According to r2SCAN, an O atom (bonded to 2 In, 1 Ga and 1 Zn; 3.81 Å from the defect) at an O vacancy holding two H (charge +2; as one H on metal and a hydroxyl; the missing O was bonded to 1 In and 2 Ga; nearest metals Ga at 1.9 Å, Ga at 2.1 Å, In at 2.3 Å, Zn at 2.9 Å and Zn at 3.1 Å) in amorphous InGaZnO₄ (remark: such values missed their lab check; a learned potential made the glass; includes a lasting rearrangement of the glass) has a ¹⁷O quadrupole coupling C_Q (eQV_zz/h) of 4.94 MHz and an EFG asymmetry parameter η of 0.42.